DFT results

Task: estimate the r2SCAN+rVV10 result for Ca3BiTe4 (I4/mmm).
Answer: permittivity at 633 nm (ε1) 3.6 and permittivity at 633 nm (ε2) 0.30

Task: estimate the r2SCAN+rVV10 result for La4AsS3 (Pm-3m) (remark: metallic, and in good metals electrons carry most of the heat).
Answer: bulk over shear modulus 1.82, longitudinal sound speed 5.01 km/s, transverse sound speed 2.82 km/s, mean sound speed 3.14 km/s, Debye temperature 314 K and minimum lattice thermal conductivity 0.67 W/(m K)

Task: estimate the r2SCAN+U result for monoclinic FeBi2TlO6 (P2_1/c).
Answer: energy above hull 58 meV/atom, density 9.58 g/cm³ and formation energy with spin-orbit coupling -1.169 eV/atom

Task: estimate the r2SCAN+rVV10 result for tetragonal Pt2La2Te (I4/mmm).
Answer: reflectance (450 nm) 38 %, reflectance (550 nm) 44 %, reflectance (633 nm) 47 % and reflectance (650 nm) 48 %

Task: estimate the r²SCAN result for cubic MoW (Fd-3m).
Answer: reflectance (450 nm) 55 %, reflectance (550 nm) 55 %, reflectance (633 nm) 60 % and reflectance (650 nm) 60 %

Task: estimate the r²SCAN result for TbIrIn (P-62m).
Answer: mean Bader charge (Tb) 1.58 e, mean Bader charge (Ir) -1.77 e and mean Bader charge (In) 0.19 e

Task: estimate the r²SCAN result for tetragonal Ag3CuTi8 (P4/mmm).
Answer: colour CIELAB (L*) 82, colour CIELAB (a*) -3, colour CIELAB (b*) 2 and colour CIELAB (C*) 3

Q: What does r2SCAN+rVV10 give for monoclinic Bi2Ba5P (C2/c)?
A: The states at the Fermi level is 0.082 per eV per atom.

Q: What does r²SCAN give for monoclinic Rh4Ni3Fe2 (C2/m)?
A: The mean Bader basin volume (Fe) is 10.4 Å³, the mean Bader basin volume (Ni) is 11.0 Å³ and the mean Bader basin volume (Rh) is 14.9 Å³.

Task: estimate the r2SCAN+U+rVV10 shifted to the HSE06 gap result for trigonal RuNiRbBr6 (P312).
Answer: refractive index at long wavelengths 1.98, electronic permittivity 3.91, refractive index at 589 nm 2.13, birefringence at long wavelengths 0.124, birefringence at 589 nm 0.263 and onset of direct absorption at 1 per μm 2.06 eV

Q: What does r2SCAN+U give for monoclinic FeNaP2O7 (P2_1/c)?
A: The field gradient Vzz (Na) is -1.03 ×10²¹ V/m², the field gradient's asymmetry (Na) is 0.33, the quadrupole coupling size (Na) is 2.59 MHz, the highest NQR line (Na) is 1.32 MHz, the field gradient Vzz (Fe) is -0.59 ×10²¹ V/m² and the field gradient's asymmetry (Fe) is 0.42.

Q: What does r²SCAN give for orthorhombic NbHfMg14 (Amm2)?
A: The theoretical band gap with spin-orbit coupling is 0.00 eV.